First-principles data

1. MgZnGe3O8 (Cm, monoclinic): LAK theoretical widest gap near the Fermi level 3.763 eV, theoretical gap between filled and empty levels 3.763 eV
2. InB2P2As (P3m1, trigonal): r²SCAN density of states within about 0.2 eV of the Fermi level 0.107 states/eV per atom
3. La2GeI2 (R-3m, rhombohedral), two-dimensional (2D) nanosheet, 1-layer: r2SCAN+D3(BJ) cleavage energy 0.21 J/m²
4. Al6AsSb5 (Pmm2, orthorhombic), neutral vacancy on the Sb sublattice (VSb) (site 2 of 3), 48 atoms per supercell, pure elements as reference: HSE06 (remark: doubtful: it includes the strain energy of another functional's geometry) formation energy 4.16 eV
5. MgCd4Zn3S8 (P3m1, trigonal), As incorporated on the S sublattice (AsS) (site 5 of 8), 1/24 substitution: PBEsol (remark: doubtful: the moment doesn't fit the electron count, so bands are partly filled on this k-mesh) net spin moment of the cell 0.749 μB, largest spin moment on one atom 0.182 μB
6. PdPtSb2 (P-3m1), (10-10) surface, 7.1 Å film: rev-vdW-DF2 work function 4.67 eV
7. CdZn4O5 (I-4), (100) surface, 14.7 Å film: PBEsol ionization energy 5.93 eV
8. Ti2RuSi2, (100) film, about 9 Å thick (on the ordered crystal's own axes), with Ta for the outermost Ti: HISS theoretical band gap 0.00 eV
9. HfTi3CrN4 (Cm, monoclinic): PBEsol density of states within about 0.4 eV of the Fermi level 0.391 states/eV per atom, spin polarisation near the Fermi level -10.60 %, largest spin moment on one atom 0.490 μB, energy of mixing from Ti4CrN4 and Hf4CrN4 in the I4/m structure 23.61 meV/atom
10. AuCu (R-3m), Cd substituting for Au, 1 in 16: r2SCAN+rVV10 density of states within about 0.4 eV of the Fermi level 0.297 states/eV per atom
11. silver aluminum diselenide (P3m1, trigonal), Ge incorporated on the Al sublattice (GeAl), Ge doping level: 25%: HSE06 theoretical gap between filled and empty levels 0.000 eV
12. CsK3Ta3BiO12 (R-3m, rhombohedral): HSE06 theoretical band gap 1.85 eV
13. Sr2TeBr2 (P-3m1, trigonal): r2SCAN+D3(BJ) lattice constant a 4.830 Å, lattice constant c 8.694 Å
14. In12C2P3N (P1): PBEsol density of states within about 0.4 eV of the Fermi level 0.273 states/eV per atom, energy of mixing from In6CN2 and In6CP2 in the C2/m structure 13.46 meV/atom
15. TiNb4Mo5 (P4/mmm, tetragonal), (110) slab, d_slab = 4.5 Å: PET-OMAD-S (machine-learned potential) surface energy 2.52 J/m²
16. Y6MoO12 (R-3, rhombohedral), La incorporated on the Y sublattice (LaY), La doping level: 8.33%: MGGAC theoretical widest gap near the Fermi level 2.807 eV, theoretical gap between filled and empty levels 2.807 eV
17. BaRh2Ge2 (I4/mmm, tetragonal), (101) slab, d_slab = 11.8 Å: HSE06 theoretical band gap 0.00 eV
18. ZrCu6Ga6 (C2/m, monoclinic), neutral vacancy on the Ga sublattice (VGa) (site 1 of 3), 26 atoms per supercell, pure elements as reference: BEEF-vdW (remark: doubtful: it includes the strain energy of another functional's geometry) formation energy 1.47 eV
19. Ca2N2I (C2/c, monoclinic), (010) slab, d_slab = 6.1 Å: PBEsol work function 2.66 eV
20. Hf2TaW3Sn2 (Cm, monoclinic): PBEsol density 14.78 g/cm³, mean distance to the nearest neighbour 2.767 Å, lattice constant a 9.027 Å, lattice constant b 6.774 Å, lattice constant c 10.01 Å, β of the conventional cell 103.1 °
21. LiNbO2 (P63/mmc), Sb substituting for Li, 1 in 8: LDA net spin moment of the cell 1.999 μB, largest spin moment on one atom 0.496 μB
22. Ti2CuSn (P4/mmm, tetragonal), Au incorporated on the Cu sublattice (AuCu), 1/8 substitution: r2SCAN+SOC (remark: doubtful: it includes the strain energy of another functional's geometry) substitution energy -0.65 eV
23. DyMn2Ge2 (I4/mmm, tetragonal), (100) slab, d_slab = 3.9 Å: PBEsol magnetic moment 2.13 μB per atom
24. RbKH2I4 (I422): rSCAN (remark: doubtful: it includes the strain energy of another functional's geometry) energy of mixing from KHI2 and RbHI2 in the I4/mcm structure 2.196 meV/atom